When Co5 Mo1 Ru1 W1 in #5 is calculated with PET-OMat-S (machine-learned potential), the cell volume per atom is 12.0 Å³/atom. We ran DFT-PBEsol on Mg1 S6 Se1 Zn6 in #160 ((0001)-plane biaxial strain: -2%) and found that its CBM effective mass is 0.17 m0. When F11 Fe6 O1 in #38 is calculated with PBE+U, the cell volume per atom is 12.5 Å³/atom. When Pd6Cu2B in Fm-3m (+3% biaxial strain in the (001) plane, other dimensions held) is calculated with DFT-PBEsol, the density of states N(E) averaged over approximately EF ± 0.2 eV is 0.623 states/eV per atom and the mean biaxial stress (tension positive) is 9.689 GPa. We ran rigid-ion Morse (force field) on Al2 Mg1 O6 Ti1 in #164 and found that its polycrystalline shear modulus in the Voigt-Reuss-Hill approximation is 77.74 GPa, its polycrystalline Young's modulus (Hill) is 197.5 GPa, its c11 is 332.1 GPa, its c12 is 148.1 GPa, its c13 is 82.46 GPa and its c33 is 144.4 GPa. We ran DFT-r2SCAN on Al1 As1 In2 O6 in #146 and found that its ρ_calc is 5.954 g/cm3, its ⟨dNN⟩ is 1.898 angstrom, its cell parameter a is 5.234 angstrom, its unit-cell parameter c is 15.08 angstrom and its average As-site bond length (6 nearest neighbors) is 2.307 angstrom. We ran r²SCAN+D3(BJ) on Kr in #225 and found that its CBM effective mass is 0.47 m0. When Kr (solid, Fm-3m) is measured, the electron mass is 0.5 m_e (from Wannier series of methyl iodide impurity, impurity absorption spectra). We ran DFT-PBEsol on Co2 In1 Zr1 in #225 and found that its c12 is 124.8 GPa, its c44 is 90.27 GPa, its highest spin moment of any atom is 0.607 μ_B, its polycrystalline Poisson's ratio ν (Hill average) is 0.297, its vL (polycrystal) is 5.475 km s⁻¹ and its speed of sound (shear waves, polycrystal) is 2.942 km s⁻¹.